First-principles data

* Pb/BeTe (110) Schottky contact: r2SCAN interface energy 0.22 J/m²
* interface between Ag (111) and BaF2 (111) (fluorite structure): r2SCAN+rVV10 with HSE06 band edges electron barrier 3.56 eV
* hexagonal Zr (0001) contact on orthorhombic InVO4 (010): r2SCAN+rVV10 with HSE06 band edges (remark: this method failed a lab check: a barrier's change between two metals on one substrate) electron barrier 1.28 eV, hole barrier 3.37 eV
* cubic AlAs (110)/orthorhombic LaRhO3 (001) interface: r2SCAN+rVV10 work of separation 2.56 J/m², shortest distance across 1.81 Å, interface dipole 1.04 eV
* GaAs0.6875Sb0.3125/Al0.1875Ga0.8125As on GaAs0.6875Sb0.3125(001): HSE06 + SOC electron barrier from the first layer into the second 0.042 eV, hole barrier from the first layer into the second 0.319 eV, calculated first layer's gap 0.819 eV, calculated second layer's gap 1.180 eV
* Fm-3m DyH2(110) on Cmc21 Ca3Ti2O7(100): r2SCAN+rVV10 (remark: this method failed a lab check: work of separation) work of separation 1.21 J/m²
* 4H-SiC–a-PTaO5 interface: dielectric-dependent PBE0 (remark: a learned potential made the glass) calculated insulator gap 6.405 eV
* Pnnm RuAs2(001) on P63/mmc LiO(0001): r2SCAN+rVV10 work of separation 2.72 J/m², shortest distance across 1.74 Å, interface dipole 1.68 eV